{"compound": "Ti2Ni3Si4", "space_group": "P-3m1", "system": "(11-20) surface, 7.6 Å film", "method": "HSE06", "remark": "doubtful: it includes the strain energy of another functional's geometry", "E_surf [J/m2]": 1.85}
{"compound": "Zr2Ti3RuN6", "space_group": "C2/m", "system": "(010) surface, 13.8 Å film", "method": "PET-OMat-S (machine-learned potential)", "E_surf [J/m2]": 2.19}
{"compound": "trigonal Ti2AgAl3", "space_group": "P3m1", "system": "(11-20) slab, 4.4 Å film", "method": "PET-OMat-S (machine-learned potential)", "E_surf [J/m2]": 1.28}
{"compound": "double perovskite LiLa2ReO6", "system": "(0 1 0) slab, 8.5 Å film", "method": "PBEsol", "E_surf [J/m2]": 1.13}
{"compound": "orthorhombic FeB", "space_group": "Cmcm", "system": "(1 0 0) slab, 5.7 Å film", "method": "HSE06", "remark": "doubtful: it includes the strain energy of another functional's geometry", "E_surf [J/m2]": 2.87}
{"compound": "AgCl", "space_group": "P42/mnm", "system": "(100) surface, 7.1 Å film", "method": "PBEsol", "E_surf [J/m2]": 0.05}
{"compound": "tetragonal Mn2Fe3Pd3Ni2", "space_group": "P4mm", "system": "(1 1 0) slab, 7.6 Å film", "method": "SevenNet-0 (machine-learned potential)", "remark": "not the ground state", "E_surf [J/m2]": 1.25}
{"compound": "LiTl2GaF6", "space_group": "P-3m1", "system": "(11-20) surface, 11.7 Å film", "method": "HSE06", "E_surf [J/m2]": 0.07}
{"compound": "tetragonal YTi2Co3", "space_group": "P4/mmm", "system": "(1 1 0) slab, 10.5 Å film", "method": "BEEF-vdW", "remark": "doubtful: it includes the strain energy of another functional's geometry", "E_surf [J/m2]": 1.51}
{"compound": "C40 TiSi2", "space_group": "P6222", "system": "(0001) surface, 6.5 Å film", "method": "TM", "E_surf [J/m2]": 2.28}
{"compound": "hexagonal Fe3Al2Ge", "space_group": "P63/mmc", "system": "(10-10) slab, 8.4 Å film", "method": "SevenNet-0 (machine-learned potential)", "E_surf [J/m2]": 1.79}
{"compound": "orthorhombic Fe6PdNi5", "space_group": "Cmmm", "system": "(0 1 0) slab, 15.9 Å film", "method": "HSE06", "remark": "doubtful: it includes the strain energy of another functional's geometry", "E_surf [J/m2]": 1.99}
{"compound": "Sc5AsTe5", "space_group": "C2/m", "system": "(100) surface, 6.0 Å film", "method": "LDA", "remark": "doubtful: it includes the strain energy of another functional's geometry", "E_surf [J/m2]": 1.19}
{"compound": "CuGeAsS", "space_group": "R3m", "system": "(11-20) surface, 5.7 Å film", "method": "HSE06", "remark": "doubtful: it includes the strain energy of another functional's geometry", "E_surf [J/m2]": 0.62}
{"compound": "orthorhombic Hf2NiC", "space_group": "Cmcm", "system": "(1 1 0) slab, 13.1 Å film", "method": "PBEsol", "E_surf [J/m2]": 2.75}
{"compound": "trigonal ordered AlP0.25As0.75", "space_group": "P3m1", "system": "(11-20) slab, 4.0 Å film", "method": "HISS", "remark": "doubtful: it includes the strain energy of another functional's geometry", "E_surf [J/m2]": 0.71}
{"compound": "orthorhombic RbKPtTe2", "space_group": "Imm2", "system": "(1 0 0) slab, 4.0 Å film", "method": "PBEsol", "E_surf [J/m2]": 0.54}
{"compound": "L12 TaRh3", "system": "(1 1 1) slab, 17.8 Å film", "method": "WC", "remark": "doubtful: it includes the strain energy of another functional's geometry", "E_surf [J/m2]": 2.71}
{"compound": "Heusler TiFe2Si", "system": "(1 1 0) slab, 8.0 Å film", "method": "BEEF-vdW", "E_surf [J/m2]": 2.79}
{"compound": "cubic ScPtAgZn", "space_group": "F-43m", "system": "(1 1 0) slab, 4.5 Å film", "method": "r2SCAN+rVV10+SOC", "E_surf [J/m2]": 1.39}
{"compound": "rhombohedral Mg2Pb2SnS5", "space_group": "R3m", "system": "(11-20) slab, 3.9 Å film", "method": "PET-OMat-S (machine-learned potential)", "E_surf [J/m2]": 0.15}
{"compound": "CsCl-type NpAs", "space_group": "Pm-3m", "system": "(110) surface, 9.7 Å film", "method": "r2SCAN", "remark": "doubtful: it includes the strain energy of another functional's geometry", "E_surf [J/m2]": 0.65}
{"compound": "tetragonal GdPtSi", "space_group": "I41md", "system": "(1 1 0) slab, 4.3 Å film", "method": "PBEsol+SOC", "E_surf [J/m2]": 1.82}
{"compound": "monoclinic Hf2Zr2N3", "space_group": "C2/m", "system": "(1 1 0) slab, 9.2 Å film", "method": "PBEsol", "E_surf [J/m2]": 2.57}
{"compound": "perovskite InCrO3", "system": "(1 0 0) slab, 10.7 Å film", "method": "PET-OMat-S (machine-learned potential)", "remark": "not the ground state", "E_surf [J/m2]": 1.38}
{"compound": "tetragonal Pd3Sn", "space_group": "I4/mmm", "system": "(1 0 0) slab, 4.1 Å film", "method": "r2SCAN", "E_surf [J/m2]": 1.41}
{"compound": "tetragonal Ag3Cu2", "space_group": "P4mm", "system": "(1 1 0) slab, 6.1 Å film", "method": "PBEsol", "E_surf [J/m2]": 1.28}
{"compound": "rhombohedral KLi2AsBr6", "space_group": "R-3", "system": "(11-20) slab, 13.4 Å film", "method": "r2SCAN", "remark": "doubtful: it includes the strain energy of another functional's geometry", "E_surf [J/m2]": 0.16}
{"compound": "Sc2PdCu", "space_group": "P4/mmm", "system": "(110) surface, 9.2 Å film", "method": "r2SCAN", "E_surf [J/m2]": 1.34}
{"compound": "cubic MoMnAs", "space_group": "F-43m", "system": "(1 1 0) slab, 11.9 Å film", "method": "LDA", "remark": "doubtful: it includes the strain energy of another functional's geometry", "E_surf [J/m2]": 2.73}
{"compound": "triclinic CuNb2O6", "space_group": "P-1", "system": "(1 0 0) slab, 3.6 Å film", "method": "MACE-MPA-0 (machine-learned potential)", "remark": "not the ground state", "E_surf [J/m2]": 0.54}
{"compound": "tetragonal Ag2Cu", "space_group": "P4/nmm", "system": "(1 0 1) slab, 8.2 Å film", "method": "EAM (force field)", "E_surf [J/m2]": 1.19}